DFT results

PBE+D3(BJ) run on ordered AlSe₀.₅S₀.₅ in #187 finished: lowest optical phonon at the zone centre (negative if imaginary) = 24.61 cm⁻¹, mean electronic relative permittivity = 6.416
HSE06@PBE run on ordered Mg₀.₇₅Zn₀.₂₅S in #8 finished: theoretical smallest direct gap = 3.853 eV